DFT results

With rev-vdW-DF2, we obtain for N$_2$H$_4$ on Mo(111) (remark: this method missed its lab check) a chemisorption or physisorption energy (negative if bound) of -1.47 eV and a formation energy relative to NH$_3$(g) and H$_2$(g) of 0.42 eV. Calculations on N$_2$H$_4$-adsorbed α-cristobalite SiO$_2$ (101) surface, 4.9 single silanol groups/nm² (coverage 0.61 per nm², intact) with rev-vdW-DF2//r²SCAN+rVV10 (remark: the same calculation in r2SCAN+rVV10 missed its lab check) yield an E$_{slab}$+ads − E$_{slab}$ − E$_{ads}$,free of -0.90 eV. Calculations on H$_2$O on the (0001) face of β-Si$_3$N$_4$ with surface densities of 6.0 nm⁻² F and 6.0 nm⁻² NH (coverage 0.67 per nm², intact) with RPBE-D3//r²SCAN+rVV10 (remark: not checked against measurements) yield an E$_{slab}$+ads − E$_{slab}$ − E$_{ads}$,free of -0.38 eV. With HSE06-D3//r²SCAN+rVV10, we obtain for SrCp2 adsorbed on hydroxylated α-Al2O3(0001), with 15.3 bridging OH per nm² (coverage 0.73 per nm², intact) (remark: not checked against measurements) an E$_{slab}$+ads − E$_{slab}$ − E$_{ads}$,free of -1.99 eV. Calculations on WOI on W(110) with RPBE//rev-vdW-DF2 (remark: the same calculation in rev-vdW-DF2 missed its lab check) yield a chemisorption or physisorption energy (negative if bound) of -5.54 eV and a formation energy (reference phases: W(s), HI(g), H$_2$O(g), H$_2$(g)) of -2.14 eV. With ωB97M-V//r²SCAN+rVV10, we obtain for butanal adsorbed on Si(100)-(2×1), with one H on each dimer atom (coverage 0.85 per nm², intact) (remark: not checked against measurements; at best metastable, as a reacted form is lower in r2SCAN+rVV10) an E$_{slab}$+ads − E$_{slab}$ − E$_{ads}$,free of -0.44 eV. Calculations on Mo(C6H6)2 adsorbed on TiN(111), with a full layer of O in the places of the next N, and H on one O in three (coverage 1.08 per nm², intact) with rev-vdW-DF2 (remark: not checked against measurements; an idealized termination) yield an E$_{slab}$+ads − E$_{slab}$ − E$_{ads}$,free of -0.89 eV. Calculations on SiH3(NMe2) adsorbed on hydroxylated hexagonal La2O3(0001), with 10.0 OH per nm² (coverage 0.83 per nm², intact) with RPBE-D3//r²SCAN+rVV10 (remark: not checked against measurements; one of several forms of this termination; the surface is metastable, as it has a lower form) yield an E$_{slab}$+ads − E$_{slab}$ − E$_{ads}$,free of -0.74 eV. Calculations on clean p(2×2) Ge(100) with tilted (buckled) surface dimers and adsorbed AlCl₃ (intact molecule, surface coverage 0.78 nm^-2) with RPA+rSE@PBEsol//r²SCAN+rVV10 (remark: not checked against measurements; counts from the monomer, though the vapour can be largely dimers) yield an E$_{slab}$+ads − E$_{slab}$ − E$_{ads}$,free of -1.73 eV. Calculations on RuO$_4$* on diamond(100)-2×1 with singly H-terminated dimer atoms (coverage 0.99 per nm², intact) with HSE06-D3//r²SCAN+rVV10 (remark: not checked against measurements; the gap nearly closes, so it's sensitive to the cell and method) yield an E$_{slab}$+ads − E$_{slab}$ − E$_{ads}$,free of -0.35 eV. With HSE06-D3//r²SCAN+rVV10, we obtain for ZrCp(NMe2)3 adsorbed on bare InP(110) (coverage 0.68 per nm², intact) (remark: the same calculation in r2SCAN+rVV10 missed its lab check) an E$_{slab}$+ads − E$_{slab}$ − E$_{ads}$,free of -1.75 eV. With optB88-vdW//rev-vdW-DF2, we obtain for HBr on Si-precovered (18.4 nm⁻²), Si-terminated C54-TiSi$_2$(111) (1.36 nm² cell) (remark: the same calculation in rev-vdW-DF2 missed its lab check on clean surfaces; the surface itself rearranges; the layer rearranges into a lower form than its reference; an adsorbed state may be short-lived; the layer is metastable) a chemisorption or physisorption energy (negative if bound) of -1.00 eV and a change in adsorbate binding energy from the clean surface (positive = weakened, negative = strengthened) of -0.71 eV. With RPBE-D3//r²SCAN+rVV10, we obtain for HCOOH* on rutile TiO$_2$(110) chlorinated with 2.6 on-top and 2.6 bridging Cl per nm² (coverage 0.87 per nm², intact) (remark: not checked against measurements; depends on the slab's thickness) an E$_{slab}$+ads − E$_{slab}$ − E$_{ads}$,free of -1.03 eV. Calculations on CH2CHCHO adsorbed on Cu(111) with r²SCAN+rVV10//rev-vdW-DF2 (remark: the same calculation in rev-vdW-DF2 missed its lab check) yield a chemisorption or physisorption energy (negative if bound) of -1.31 eV and a formation energy referenced to gas-phase CH$_4$, H$_2$O and H$_2$ of 3.85 eV. With r²SCAN+rVV10, we obtain for SiH4 adsorbed on hydroxylated monoclinic ZrO2(-111), with 2.3 terminal OH, 2.3 bridging OH and 2.3 H2O per nm² (coverage 0.75 per nm², intact) (remark: not checked against measurements) an E$_{slab}$+ads − E$_{slab}$ − E$_{ads}$,free of -0.38 eV. Calculations on acetylacetone (enol) adsorbed on hydroxylated monoclinic HfO2(-111), with 2.3 terminal OH, 2.3 bridging OH and 2.3 H2O per nm² (coverage 0.76 per nm², intact) with r²SCAN+rVV10 (remark: not checked against measurements; at best metastable, as a reacted form is lower in r2SCAN+rVV10) yield an E$_{slab}$+ads − E$_{slab}$ − E$_{ads}$,free of -1.25 eV. With r²SCAN+rVV10//rev-vdW-DF2, we obtain for RuOF adsorbed on Ru(0001) precovered with 3.9 O per nm² (1.02 nm² cell) (remark: the same calculation in rev-vdW-DF2 missed its lab check on clean surfaces; may be bound too weakly, as this method favours another spin) a chemisorption or physisorption energy (negative if bound) of -4.51 eV and a change in adsorbate binding energy from the clean surface (positive = weakened, negative = strengthened) of 0.78 eV. With RPBE//rev-vdW-DF2, we obtain for BH$_2$Cl on Ir(111) (remark: the same calculation in rev-vdW-DF2 missed its lab check) a chemisorption or physisorption energy (negative if bound) of -1.23 eV and a formation energy referenced to gas-phase BH$_3$, HCl and H$_2$ of -2.11 eV. With r²SCAN+rVV10//rev-vdW-DF2, we obtain for the SiH$_3$Cl adsorbate on the Si termination of TiSi(210) (axis convention b < c < a) (remark: the same calculation in rev-vdW-DF2 missed its lab check) a chemisorption or physisorption energy (negative if bound) of -1.47 eV and a formation energy referenced to gas-phase SiH$_4$, HCl and H$_2$ of -2.26 eV. Calculations on Al(CH$_3$CH(CH$_2$)CH$_3$)Cl$_2$ on the Al/Sc-terminated Al$_3$Sc(111) surface with r²SCAN+rVV10//rev-vdW-DF2 (remark: the same calculation in rev-vdW-DF2 missed its lab check) yield a chemisorption or physisorption energy (negative if bound) of -1.98 eV and a formation energy (reference phases: Al(s), CH$_4$(g), HCl(g), H$_2$(g)) of -1.34 eV. With r²SCAN+rVV10, we obtain for MeSO3H adsorbed on 4H-SiC(0001), with one OH on each top Si atom (coverage 1.02 per nm², intact) (remark: not checked against measurements; an idealized termination) an E$_{slab}$+ads − E$_{slab}$ − E$_{ads}$,free of -0.80 eV. Calculations on SiF3N(CH3)2 adsorbed on Ni/Si-terminated NiSi(111) with r²SCAN+rVV10//rev-vdW-DF2 (remark: the same calculation in rev-vdW-DF2 missed its lab check) yield a chemisorption or physisorption energy (negative if bound) of -0.88 eV and a formation energy referenced to gas-phase CH$_4$, NH$_3$, SiH$_4$, HF and H$_2$ of -3.53 eV. With rev-vdW-DF2//r²SCAN+rVV10, we obtain for ZrCp(NMe2)3 adsorbed on a free monolayer of MoS2 (coverage 0.72 per nm², intact) (remark: not checked against measurements) an E$_{slab}$+ads − E$_{slab}$ − E$_{ads}$,free of -0.73 eV. Calculations on CO$_2$/NiSi$_2$(111) (Si-terminated) with r²SCAN+rVV10//rev-vdW-DF2 (remark: the same calculation in rev-vdW-DF2 missed its lab check) yield a chemisorption or physisorption energy (negative if bound) of -0.36 eV and a formation energy referenced to gas-phase H$_2$O, CH$_4$ and H$_2$ of 1.97 eV. Calculations on atomic H adsorbed on AlN(0001), with NH2 on three in four of the top Al atoms and NH3 on the rest (coverage 1.00 per nm²) with RPBE-D3//r²SCAN+rVV10 (remark: not checked against measurements; the program warned about an electronic state; a self-trapped state could be lower; the gap nearly closes, so it's sensitive to the cell and method; the slab has an unscreened polarization field) yield an E$_{slab}$+ads − E$_{slab}$ − E$_{ads}$,free of -0.99 eV and an adsorption energy using one-half the total energy of free H$_2$ as the zero of 1.29 eV. With rev-vdW-DF2//r²SCAN+rVV10, we obtain for CF$_4$ on H-terminated Si$_{0.5}$Ge$_{0.5}$(100)-(2×1), with one H per dimer atom (coverage 0.82 per nm², intact) (remark: not checked against measurements; one random arrangement of the alloy) an E$_{slab}$+ads − E$_{slab}$ − E$_{ads}$,free of -0.15 eV. Calculations on CH3OH adsorbed on Rh(111) with optB88-vdW//rev-vdW-DF2 (remark: the same calculation in rev-vdW-DF2 missed its lab check) yield a chemisorption or physisorption energy (negative if bound) of -0.70 eV and a formation energy referenced to gas-phase CH$_4$, H$_2$O and H$_2$ of 0.45 eV.